{"compound": "Ag6Al5Ti", "space_group": "Cmmm, #65", "system": "+0.5% isotropic strain within the (001) plane", "method": "PBEsol", "density of states within about 0.4 eV of the Fermi energy [states/eV per atom]": 0.443, "E_strain [meV per atom]": 0.127, "avg. in-plane stress (+ = tension) [GPa]": 0.068}
{"compound": "Ti4CoNiAl5", "space_group": "Pm", "method": "BLYP", "density of states within about 0.4 eV of the Fermi energy [states/eV per atom]": 0.638}